| formula | space group | functional | result | measured |
|---|---|---|---|---|
| tetragonal TlPaOS2 | #123 | r2SCAN shifted to the HSE06 gap | ordinary refractive index at 589 nm 3.20; c-axis refractive index at 589 nm 2.61 | - |
| trigonal Sr3Po2Se | #164 | r2SCAN shifted to the HSE06 gap + SOC | ordinary refractive index at 589 nm 2.90; c-axis refractive index at 589 nm 2.95 | - |
| CaYCr2O8 | F222 | r2SCAN+U shifted to the HSE06 gap | RI at 589 nm (along a) 1.21; b-axis refractive index at 589 nm 1.11; c-axis refractive index at 589 nm 0.44 | - |
| tetragonal ordered Na0.5Li0.5FeCl4 | #119 | r2SCAN+U+rVV10 shifted to the HSE06 gap | ordinary refractive index at 589 nm 1.83; c-axis refractive index at 589 nm 1.91 | - |
| monoclinic La2NiScO6 | #14 | r2SCAN+U shifted to the HSE06 gap | refractive index at 589 nm at 45° to the c axis 2.14; b-axis refractive index at 589 nm 2.41; refractive index n at 11° from [100] (λ = 589 nm) 2.46 | - |
| OF2 | Pnma | r2SCAN+rVV10 shifted to the HSE06 gap | RI at 589 nm (along a) 1.60; b-axis refractive index at 589 nm 1.26; c-axis refractive index at 589 nm 1.45 | - |
| monoclinic K2Ti8O17 | #12 | r2SCAN shifted to the HSE06 gap | RI at 589 nm (along a) 2.07; b-axis refractive index at 589 nm 2.10; refractive index at 589 nm normal to the ab plane 2.25 | - |
| hexagonal RbNiBr3 | #194 | r2SCAN+U+rVV10 shifted to the HSE06 gap | ordinary refractive index at 589 nm 1.92; c-axis refractive index at 589 nm 1.95 | - |
| C6H20FeN14O8 | P-1 | r2SCAN+rVV10 shifted to the HSE06 gap | refractive index n at 4° from [100] (λ = 589 nm) 1.46; index of refraction at 24° to the b-axis for a wavelength of 589 nm 1.68; refractive index at 589 nm at 35° to the c axis 1.84 | - |
| SrB2H6 | R3m | r2SCAN+rVV10 shifted to the HSE06 gap | ordinary refractive index at 589 nm 1.79; c-axis refractive index at 589 nm 1.72 | - |
| monoclinic ordered SrI1.5Br0.5 | #12 | r2SCAN+rVV10 shifted to the HSE06 gap | refractive index at 589 nm at 29° to the c axis 1.92; b-axis refractive index at 589 nm 1.92; refractive index n at 55° from [100] (λ = 589 nm) 1.94 | - |
| tetragonal Ca11Si4O18S | #139 | r2SCAN shifted to the HSE06 gap | ordinary refractive index at 589 nm 1.77; c-axis refractive index at 589 nm 1.78 | Ca11Si4O18S (jasmundite, I-4m2): refractive index = 1.715 (at 589 nm, in the basal plane), refractive index = 1.728 (at 589 nm, along c) |
| CsVOBr4 | C2 | r2SCAN+rVV10 shifted to the HSE06 gap | b-axis refractive index at 589 nm 1.95; refractive index at 589 nm at 32° to the c axis 2.52; refractive index n at 13° from [100] (λ = 589 nm) 2.75 | - |
| trigonal ordered Cs1.5K0.5SeO3 | #164 | r2SCAN shifted to the HSE06 gap | ordinary refractive index at 589 nm 1.72; c-axis refractive index at 589 nm 1.64 | - |
| triclinic RbNaSiS3 | #2 | r2SCAN+rVV10 shifted to the HSE06 gap | refractive index n at 12° from [100] (λ = 589 nm) 1.92; index of refraction at 26° to the b-axis for a wavelength of 589 nm 2.01; refractive index at 589 nm at 30° to the c axis 2.03 | - |
| orthorhombic MgSiAsP | #24 | r2SCAN shifted to the HSE06 gap | RI at 589 nm (along a) 3.12; b-axis refractive index at 589 nm 3.12; c-axis refractive index at 589 nm 3.20 | - |
| monoclinic MgSn3Br2Cl6 | #12 | r2SCAN+rVV10 shifted to the HSE06 gap | refractive index at 589 nm at 38° to the c axis 2.18; b-axis refractive index at 589 nm 2.22; refractive index n at 35° from [100] (λ = 589 nm) 2.42 | - |
| orthorhombic YAgZrS4 | #74 | r2SCAN shifted to the HSE06 gap | RI at 589 nm (along a) 2.98; b-axis refractive index at 589 nm 2.97; c-axis refractive index at 589 nm 3.00 | - |
| trigonal SrBiSbO6 | #163 | r2SCAN shifted to the HSE06 gap | ordinary refractive index at 589 nm 1.99; c-axis refractive index at 589 nm 1.89 | - |
| monoclinic MnGe2F6 | #15 | r2SCAN+U+rVV10 shifted to the HSE06 gap | b-axis refractive index at 589 nm 1.63; n (λ = 589 nm, E nearly ⊥ ab) 1.64; refractive index n at 7° from [100] (λ = 589 nm) 1.74 | - |
| monoclinic LiUO2(BO3) | #14 | r2SCAN shifted to the HSE06 gap | n(589 nm) for E ⊥ bc 1.86; c-axis refractive index at 589 nm 1.90; b-axis refractive index at 589 nm 1.91 | - |
| orthorhombic Cu5PS4Cl2 | #38 | r2SCAN shifted to the HSE06 gap | RI at 589 nm (along a) 2.80; b-axis refractive index at 589 nm 2.97; c-axis refractive index at 589 nm 2.81 | - |
| K2ZnZr2F12·6H2O | P21/c | r2SCAN shifted to the HSE06 gap | refractive index at 589 nm at 47° to the c axis 1.45; b-axis refractive index at 589 nm 1.47; refractive index n at 23° from [100] (λ = 589 nm) 1.47 | - |
| triclinic C14H10O5 | #2 | r2SCAN+rVV10 shifted to the HSE06 gap | refractive index at 589 nm at 30° to the c axis 1.66; refractive index n at 25° from [100] (λ = 589 nm) 1.83; index of refraction at 42° to the b-axis for a wavelength of 589 nm 2.13 | - |